pristine Cu(111), surface Cu atom (bonded to 9 Cu, and to S of the adsorbate; level with the adsorbate-free surface's top heavy atom; one of 3 alike) beside adsorbed atomic S, coverage 1.14 per nm² by r2SCAN ΔSCF on r2SCAN+rVV10 geometries -> core-level Cu 2p3/2 binding energy (from the Fermi level, calibrated to one measured line) 932.72 eV, core-level Cu 2p3/2 binding-energy shift (relative to the substrate's own line) -0.08 eV, initial-state part of the Cu 2p3/2 shift (relative to the substrate's own line) 0.02 eV, final-state (screening) part of the Cu 2p3/2 shift (relative to the substrate's own line) -0.10 eV